First-principles data

r²SCAN+rVV10 run on RbNa2Al4Ti6N13 (P3m1) finished: ΔE_f = -1.5 eV/atom
r²SCAN+U run on monoclinic GaIrV2O8 (C2/m, No. 12) finished: magnetization M = 0.0 Bohr magnetons per atom
r2SCAN run on tetragonal MgCo2Ge2 (I4/mmm, No. 139) finished: calculated bandgap energy = 0.0 eV
r2SCAN run on tetragonal Ag16FeAl7B8O32 (I-4, No. 82) finished: rigidity modulus = 43 GPa, Young's modulus = 119 GPa
r²SCAN+rVV10 run on rhombohedral Sr3Ca4Cd4Sb4Te5 (R-3m, No. 166) finished: ΔE_f = -1.3 eV/atom
r2SCAN run on trigonal dinickel silicide(0001) surface (P-3m1, No. 164), spin-restricted finished: work function = 4.7 eV; vs experiment: Ni2Si (Pnma): work function 4.79 eV (polycrystal)
r²SCAN+rVV10 run on Ruddlesden-Popper barium orthoplumbate (I4/mmm, No. 139) finished: ΔE_f = -2.3 eV/atom
r2SCAN run on NiAs-type molybdenum mononitride(10-12) surface finished: surface energy per unit area = 2.2 J m⁻²
HSE06 run on beta-manganese(IV) oxide finished: calculated bandgap energy = 2.2 eV; vs experiment: band gap 0.25 eV (pyrolusite)
r²SCAN+rVV10 run on orthorhombic thorium ditelluride (Pnma, No. 62) finished: ΔE_f = -1.4 eV/atom
r2SCAN run on monoclinic GeSiB5(100) surface (Cm, No. 8) (remark: may be polar) finished: surface energy per unit area = 2.2 J m⁻²
r2SCAN run on monoclinic BiSiAsO5 (P2_1, No. 4) finished: bulk modulus B_0 = 22 GPa
r²SCAN+rVV10 run on trigonal MgGeTeO6 (P-31c, No. 163) finished: electron density-of-states effective mass = 0.39 m_e, hole density-of-states effective mass = 13.73 m_e, closest approach in energy of the next band to the lowest conduction band in the vicinity of the CBM = 1.06 eV, lightest principal electron mass = 0.36 m_e, effective electron mass m_n* in the direction of largest mass = 0.49 m_e, magnitude of the exchange splitting of the conduction band edge = 0.00 eV
r2SCAN run on orthorhombic lanthanum(III) chloride (Cmcm, No. 63) finished: rigidity modulus = 14 GPa, Young's modulus = 36 GPa
r2SCAN run on TaFeAs (F-43m), (331) surface, no spin (remark: may be polar) finished: surface energy per unit area = 2.5 J m⁻²
r²SCAN+rVV10 run on rhombohedral Co3IrGe3Sb6Se3 (R-3, No. 148) finished: ΔE_f = -0.2 eV/atom
r2SCAN run on trigonal MgCd8TeS8(2-1-12) surface (P-31m, No. 162) finished: surface energy per unit area = 0.3 J m⁻²
r2SCAN run on CdPoO3 (R-3), (10-11) surface finished: surface energy per unit area = 0.6 J m⁻²
r²SCAN+rVV10 run on trigonal KLa2SbTe2 (P-3m1, No. 164) finished: magnetization M = 0.0 Bohr magnetons per atom
r²SCAN+rVV10 run on monoclinic ordered K0.5Na0.5InF3 (Pc, No. 7) finished: rigidity modulus = 16 GPa, Young's modulus = 43 GPa
r2SCAN run on Cu3ZnAl2 (P-3m1) finished: magnetization M = 0.0 Bohr magnetons per atom
r2SCAN run on monoclinic Mn5Ir4B24 (P2/m, No. 10) (remark: the magnetic order is undecided) finished: magnetization M = 0.0 Bohr magnetons per atom
r2SCAN run on orthorhombic CaTi3VSiN3 (Cmcm, No. 63) finished: magnetization M = 0.0 Bohr magnetons per atom
r2SCAN run on trigonal ScZr19Sb12N3Br (P312, No. 149) finished: ΔE_f = -1.0 eV/atom
r2SCAN run on orthorhombic Mn2CrMo2O12 (Pbcn, No. 60) finished: density ρ = 3.45 g/cm³, energy above the convex hull of competing phases = 74 meV/atom, crystal binding energy relative to isolated atoms = 5.25 eV/atom
r2SCAN run on tetragonal CaAu5Al (I-4m2, No. 119) finished: ΔE_f = -0.5 eV/atom
r²SCAN+U run on triclinic Ti3O4 (P-1, No. 2) finished: density ρ = 4.44 g/cm³, energy above the convex hull of competing phases = 68 meV/atom
r2SCAN run on tetragonal Ta4FeSiB2(112) surface (I4/mcm, No. 140) finished: surface energy per unit area = 3.2 J m⁻²
r²SCAN+rVV10 run on tetragonal Th2GeSe (I4_1/amd, No. 141) finished: rigidity modulus = 46 GPa, Young's modulus = 119 GPa
HSEsol run on zinc-blende MgSe (F-43m) finished: calculated lowest direct bandgap = 3.55 eV, calculated band-gap energy (incl. SOC) = 3.41 eV, density ρ = 3.31 g/cm³, energy above the convex hull of competing phases = 32 meV/atom; vs experiment: band gap 4.05 eV (zinc blende, 300 K), band gap 4.0 eV (zincblende); MgSe (rock salt, Fm-3m): density 4.21 g/cm³
r2SCAN run on trigonal Be2Al3PN6 (P31m, No. 157) finished: calculated bandgap energy = 5.3 eV
HSE06, as a correction to r²SCAN+rVV10 run on trigonal CsMg2SbTe(01-12) surface (P-3m1, No. 164) finished: ionisation energy calculated with HSE06 = 3.52 eV, electron affinity χ of the lowest-energy surface calculated with HSE06 = 1.96 eV